First-principles data

[r2SCAN meta-GGA] hcp Ru(10-10) with an O coverage of 4.3 atoms/nm², randomly deposited and annealed, mean of 2 samples, cut with its top layer 0.78 Å above the next, 92 Å² surface cell: mean Ru-O bond length between added atoms and the substrate = 2.00 Å